Simulation summary

| formula | symmetry | case | theory | remark | result |
|---|---|---|---|---|---|
| V2AlC | P63/mmc | interstitial Ni | optB86b-vdW on r2SCAN geometries | not checked against measurements | E$_{sol}$(Ni) vs. bulk Ni 1.34 eV |
| beta-gallium oxide | - | defect pair of a sulfur atom occupying an oxygen lattice site and a nitrogen atom occupying an oxygen lattice site (S$_\text{O}$–N$_\text{O}$), charge 0, spin 1/2, on the O site with 3 Ga at a mean 1.91 Å and the O site with 3 Ga at a mean 1.87 Å, about C1 symmetry, nucleus: Ga with 2 O at 1.82 to 1.84 Å, 1 N at 1.86 Å and 1 S at 2.19 Å, 1.86 Å from the atom with the most spin | r2SCAN on HSE06 geometries | this charge is never the stable one | ⁶⁹Ga nuclear quadrupole coupling eQV_zz/h -21.4 MHz; net unpaired spin inside the atomic Voronoi polyhedron -0.005 electrons |